Y5PtSe4 in No. 139 by r2SCAN -> absorption cross section per unit volume of a small sphere in water from 400 to 700 nm 28 μm²/μm³, absorption cross section per unit volume of a small sphere in water from 700 to 1350 nm 13 μm²/μm³
Ni2CuZn3 in No. 123 by r2SCAN -> absorption cross section per unit volume of a small sphere in water from 400 to 700 nm 25 μm²/μm³, absorption cross section per unit volume of a small sphere in water from 700 to 1350 nm 4.1 μm²/μm³
ZnSn4 in I4/mmm by r2SCAN -> absorption cross section per unit volume of a small sphere in water from 400 to 700 nm 8.6 μm²/μm³, absorption cross section per unit volume of a small sphere in water from 700 to 1350 nm 0.94 μm²/μm³
Ir3InAl2 in No. 123 by r2SCAN -> absorption cross section per unit volume of a small sphere in water from 400 to 700 nm 16 μm²/μm³, absorption cross section per unit volume of a small sphere in water from 700 to 1350 nm 8.2 μm²/μm³
Hf2MoC3 in P-3m1 by r2SCAN -> absorption cross section per unit volume of a small sphere in water from 400 to 700 nm 15 μm²/μm³, absorption cross section per unit volume of a small sphere in water from 700 to 1350 nm 4.7 μm²/μm³
Pt2CuSn4 in No. 166 by r2SCAN -> absorption cross section per unit volume of a small sphere in water from 400 to 700 nm 14 μm²/μm³, absorption cross section per unit volume of a small sphere in water from 700 to 1350 nm 4.1 μm²/μm³
LaRhPd in No. 74 by r2SCAN -> absorption cross section per unit volume of a small sphere in water from 400 to 700 nm 13 μm²/μm³, absorption cross section per unit volume of a small sphere in water from 700 to 1350 nm 3.6 μm²/μm³
Y4Pd3Au in No. 25 by r2SCAN -> absorption cross section per unit volume of a small sphere in water from 400 to 700 nm 25 μm²/μm³, absorption cross section per unit volume of a small sphere in water from 700 to 1350 nm 6.9 μm²/μm³
Ti3Fe2In in No. 123 by r2SCAN -> absorption cross section per unit volume of a small sphere in water from 400 to 700 nm 12 μm²/μm³, absorption cross section per unit volume of a small sphere in water from 700 to 1350 nm 4.7 μm²/μm³
CaRh2Zn3 in No. 191 by r2SCAN -> absorption cross section per unit volume of a small sphere in water from 400 to 700 nm 17 μm²/μm³, absorption cross section per unit volume of a small sphere in water from 700 to 1350 nm 5.5 μm²/μm³
Ba5In3Ga2Sn in No. 187 by r2SCAN -> absorption cross section per unit volume of a small sphere in water from 400 to 700 nm 16 μm²/μm³, absorption cross section per unit volume of a small sphere in water from 700 to 1350 nm 4.5 μm²/μm³
BaCa2MgNi in No. 123 by r2SCAN -> absorption cross section per unit volume of a small sphere in water from 400 to 700 nm 32 μm²/μm³, absorption cross section per unit volume of a small sphere in water from 700 to 1350 nm 7.5 μm²/μm³
Sr3Sc2Bi4 in No. 12 by r²SCAN+rVV10 -> absorption cross section per unit volume of a small sphere in water from 400 to 700 nm 12 μm²/μm³, absorption cross section per unit volume of a small sphere in water from 700 to 1350 nm 3.7 μm²/μm³
Sc2PdAl in No. 225 by r2SCAN -> absorption cross section per unit volume of a small sphere in water from 400 to 700 nm 19 μm²/μm³, absorption cross section per unit volume of a small sphere in water from 700 to 1350 nm 12 μm²/μm³
Mg5Rh4In in No. 123 by r2SCAN -> absorption cross section per unit volume of a small sphere in water from 400 to 700 nm 21 μm²/μm³, absorption cross section per unit volume of a small sphere in water from 700 to 1350 nm 4.4 μm²/μm³
Zr3TiCu2 in P4/mmm by r2SCAN -> absorption cross section per unit volume of a small sphere in water from 400 to 700 nm 17 μm²/μm³, absorption cross section per unit volume of a small sphere in water from 700 to 1350 nm 4.4 μm²/μm³
ZrVSn in I4/mmm by r2SCAN -> absorption cross section per unit volume of a small sphere in water from 400 to 700 nm 14 μm²/μm³, absorption cross section per unit volume of a small sphere in water from 700 to 1350 nm 5.0 μm²/μm³
Y2Rh3PdGe4 in No. 115 by r2SCAN -> absorption cross section per unit volume of a small sphere in water from 400 to 700 nm 23 μm²/μm³, absorption cross section per unit volume of a small sphere in water from 700 to 1350 nm 5.8 μm²/μm³
Ba2Pt3AuSn4 in No. 115 by r2SCAN -> absorption cross section per unit volume of a small sphere in water from 400 to 700 nm 29 μm²/μm³, absorption cross section per unit volume of a small sphere in water from 700 to 1350 nm 5.4 μm²/μm³
La2YAg2Al7 in No. 166 by r2SCAN -> absorption cross section per unit volume of a small sphere in water from 400 to 700 nm 11 μm²/μm³, absorption cross section per unit volume of a small sphere in water from 700 to 1350 nm 3.8 μm²/μm³
ZnGaSb2 in No. 122 by r²SCAN+rVV10 -> absorption cross section per unit volume of a small sphere in water from 400 to 700 nm 11 μm²/μm³, absorption cross section per unit volume of a small sphere in water from 700 to 1350 nm 19 μm²/μm³
Sr2PdZnAl6 in No. 148 by r2SCAN -> absorption cross section per unit volume of a small sphere in water from 400 to 700 nm 13 μm²/μm³, absorption cross section per unit volume of a small sphere in water from 700 to 1350 nm 4.1 μm²/μm³
Y2ScCu6 in No. 191 by r2SCAN -> absorption cross section per unit volume of a small sphere in water from 400 to 700 nm 27 μm²/μm³, absorption cross section per unit volume of a small sphere in water from 700 to 1350 nm 3.3 μm²/μm³
ScHf3Sn2C2 in P3m1 by r2SCAN -> absorption cross section per unit volume of a small sphere in water from 400 to 700 nm 14 μm²/μm³, absorption cross section per unit volume of a small sphere in water from 700 to 1350 nm 6.4 μm²/μm³
NbFe4Sn in F-43m by r2SCAN -> absorption cross section per unit volume of a small sphere in water from 400 to 700 nm 12 μm²/μm³, absorption cross section per unit volume of a small sphere in water from 700 to 1350 nm 3.5 μm²/μm³
La3Pt4In4 in No. 71 by r2SCAN -> absorption cross section per unit volume of a small sphere in water from 400 to 700 nm 16 μm²/μm³, absorption cross section per unit volume of a small sphere in water from 700 to 1350 nm 6.4 μm²/μm³
Y2Pd3GaSi4 in No. 115 by r2SCAN -> absorption cross section per unit volume of a small sphere in water from 400 to 700 nm 15 μm²/μm³, absorption cross section per unit volume of a small sphere in water from 700 to 1350 nm 7.2 μm²/μm³
Nb6PtAu in No. 200 by r2SCAN -> absorption cross section per unit volume of a small sphere in water from 400 to 700 nm 9.7 μm²/μm³, absorption cross section per unit volume of a small sphere in water from 700 to 1350 nm 2.9 μm²/μm³
Ba3SnSb2O9 in No. 164 by r2SCAN -> absorption cross section per unit volume of a small sphere in water from 400 to 700 nm 9.2 μm²/μm³, absorption cross section per unit volume of a small sphere in water from 700 to 1350 nm 33 μm²/μm³
Hf3Si in No. 223 by r2SCAN -> absorption cross section per unit volume of a small sphere in water from 400 to 700 nm 16 μm²/μm³, absorption cross section per unit volume of a small sphere in water from 700 to 1350 nm 5.0 μm²/μm³
Pd3Zn2Al in No. 65 by r2SCAN -> absorption cross section per unit volume of a small sphere in water from 400 to 700 nm 37 μm²/μm³, absorption cross section per unit volume of a small sphere in water from 700 to 1350 nm 1.9 μm²/μm³
Mg2Pd4Al3 in No. 12 by r2SCAN -> absorption cross section per unit volume of a small sphere in water from 400 to 700 nm 30 μm²/μm³, absorption cross section per unit volume of a small sphere in water from 700 to 1350 nm 3.5 μm²/μm³